First-principles data

SiGeO4 (P63mc) by PBEsol+D3(BJ) (remark: doubtful: it includes the strain energy of another functional's geometry) -> enthalpy of mixing ΔH_mix from the P63/mmc end members SiO2 and GeO2 11.11 meV atom⁻¹